DFT results

## C (Fd-3m, cubic), Mo_{C} center, charge +1, 1 unpaired electron, no free-carrier scattering, 1e20 defects/cm³
PBEsol (partly with r2SCAN force constants) + T-matrix and Boltzmann transport results
remark: the same calculation in r2SCAN missed its lab check on dopants that give free carriers; leaves out scattering by the defect's spin or reorientation; rough, as its electronic state depends on the k-points; sensitive to a small gap between the defect's levels
mean phonon-defect scattering rate at 4 THz (force-constant perturbation only): 88 ns⁻¹
mean phonon-defect scattering rate at 6 THz (force-constant perturbation only): 190 ns⁻¹
mean phonon-defect scattering rate at 8 THz (force-constant perturbation only): 83 ns⁻¹
mean phonon-defect scattering rate at 12 THz (force-constant perturbation only): 190 ns⁻¹
mean phonon-defect scattering rate at 16 THz (force-constant perturbation only): 210 ns⁻¹
mean phonon-defect scattering rate at 24 THz (force-constant perturbation only): 120 ns⁻¹

## wurtzite AlN, Pb_{Al} center, charge +1, no free-carrier scattering, 1e20 defects/cm³
PBEsol (partly with r2SCAN force constants) + T-matrix and Boltzmann transport results
remark: the same calculation in r2SCAN missed its lab check on dopants that give free carriers; the defect's scattering is probably a little low; from a small supercell, whose images affect the defect strongly
mean phonon-defect scattering rate at 2 THz (force-constant perturbation only): 0.16 ns⁻¹
mean phonon-defect scattering rate at 3 THz (force-constant perturbation only): 1.1 ns⁻¹
mean phonon-defect scattering rate at 4 THz (force-constant perturbation only): 4.5 ns⁻¹
mean phonon-defect scattering rate at 6 THz (force-constant perturbation only): 80 ns⁻¹
mean phonon-defect scattering rate at 8 THz (force-constant perturbation only): 66 ns⁻¹
mean phonon-defect scattering rate at 12 THz (force-constant perturbation only): 24 ns⁻¹

## zinc-blende AlAs (F-43m, cubic), B_{As} center, charge -2, no free-carrier scattering, 1e20 defects/cm³
PBEsol (partly with r2SCAN force constants) + T-matrix and Boltzmann transport results
remark: the same calculation in r2SCAN missed its lab check on dopants that give free carriers; the defect's scattering is probably a little low
mean phonon-defect scattering rate at 0.5 THz (force-constant perturbation only): 0.0061 ns⁻¹
mean phonon-defect scattering rate at 1 THz (force-constant perturbation only): 0.13 ns⁻¹
mean phonon-defect scattering rate at 1.5 THz (force-constant perturbation only): 0.62 ns⁻¹
mean phonon-defect scattering rate at 2 THz (force-constant perturbation only): 3.1 ns⁻¹
mean phonon-defect scattering rate at 3 THz (force-constant perturbation only): 39 ns⁻¹
mean phonon-defect scattering rate at 4 THz (force-constant perturbation only): 33 ns⁻¹

## zinc-blende AlP (F-43m), O on P's site, charge -1, O relaxed off the site, no free-carrier scattering, 1e20 defects/cm³
r2SCAN + T-matrix and Boltzmann transport results
remark: this method missed its lab check on dopants that give free carriers; the defect's scattering is probably a little low
mean phonon-defect scattering rate at 1 THz (force-constant perturbation only): 0.23 ns⁻¹
mean phonon-defect scattering rate at 1.5 THz (force-constant perturbation only): 1.4 ns⁻¹
mean phonon-defect scattering rate at 2 THz (force-constant perturbation only): 5.6 ns⁻¹
mean phonon-defect scattering rate at 3 THz (force-constant perturbation only): 67 ns⁻¹
mean phonon-defect scattering rate at 4 THz (force-constant perturbation only): 100 ns⁻¹
mean phonon-defect scattering rate at 6 THz (force-constant perturbation only): 150 ns⁻¹

## wurtzite BeO (P6_3mc, hexagonal), Hf_{Be} center, charge +2, no free-carrier scattering, 1e20 defects/cm³
r2SCAN + T-matrix and Boltzmann transport results
remark: this method missed its lab check on dopants that give free carriers; the defect's scattering is probably a little low; rough, as an atom is too loosely held to be harmonic
mean phonon-defect scattering rate at 3 THz (force-constant perturbation only): 4.5 ns⁻¹
mean phonon-defect scattering rate at 4 THz (force-constant perturbation only): 19 ns⁻¹
mean phonon-defect scattering rate at 6 THz (force-constant perturbation only): 220 ns⁻¹
mean phonon-defect scattering rate at 8 THz (force-constant perturbation only): 220 ns⁻¹
mean phonon-defect scattering rate at 12 THz (force-constant perturbation only): 110 ns⁻¹
mean phonon-defect scattering rate at 16 THz (force-constant perturbation only): 130 ns⁻¹

## zinc-blende GaAs (F-43m), F on As's site, charge +2, F relaxed off the site, no free-carrier scattering, 1e20 defects/cm³
HSE06 (partly with r2SCAN force constants) + T-matrix and Boltzmann transport results
remark: the same calculation in r2SCAN missed its lab check on dopants that give free carriers; the defect's scattering is probably a little low
mean phonon-defect scattering rate at 0.5 THz (force-constant perturbation only): 0.17 ns⁻¹
mean phonon-defect scattering rate at 1 THz (force-constant perturbation only): 3.8 ns⁻¹
mean phonon-defect scattering rate at 1.5 THz (force-constant perturbation only): 47 ns⁻¹
mean phonon-defect scattering rate at 2 THz (force-constant perturbation only): 98 ns⁻¹
mean phonon-defect scattering rate at 3 THz (force-constant perturbation only): 78 ns⁻¹
mean phonon-defect scattering rate at 4 THz (force-constant perturbation only): 110 ns⁻¹

## cubic BN, C_{B} center, charge +1, no free-carrier scattering, 1e20 defects/cm³
HSE06 (partly with r2SCAN force constants) + T-matrix and Boltzmann transport results
remark: the same calculation in r2SCAN missed its lab check on dopants that give free carriers; the defect's scattering is probably a little low
mean phonon-defect scattering rate at 3 THz (force-constant perturbation only): 0.0029 ns⁻¹
mean phonon-defect scattering rate at 4 THz (force-constant perturbation only): 0.010 ns⁻¹
mean phonon-defect scattering rate at 6 THz (force-constant perturbation only): 0.065 ns⁻¹
mean phonon-defect scattering rate at 8 THz (force-constant perturbation only): 0.23 ns⁻¹
mean phonon-defect scattering rate at 12 THz (force-constant perturbation only): 1.5 ns⁻¹
mean phonon-defect scattering rate at 16 THz (force-constant perturbation only): 6.8 ns⁻¹

## 4H-SiC (P63mc), interstitial P, 4H polytype, charge +1, no free-carrier scattering, 1e20 defects/cm³
PBEsol (partly with r2SCAN force constants) + T-matrix and Boltzmann transport results
remark: the same calculation in r2SCAN missed its lab check on dopants that give free carriers; the defect's scattering is probably a little low; from a small supercell, whose images affect the defect strongly
mean phonon-defect scattering rate at 2 THz (force-constant perturbation only): 1.1 ns⁻¹
mean phonon-defect scattering rate at 3 THz (force-constant perturbation only): 7.6 ns⁻¹
mean phonon-defect scattering rate at 4 THz (force-constant perturbation only): 38 ns⁻¹
mean phonon-defect scattering rate at 6 THz (force-constant perturbation only): 170 ns⁻¹
mean phonon-defect scattering rate at 8 THz (force-constant perturbation only): 170 ns⁻¹
mean phonon-defect scattering rate at 12 THz (force-constant perturbation only): 140 ns⁻¹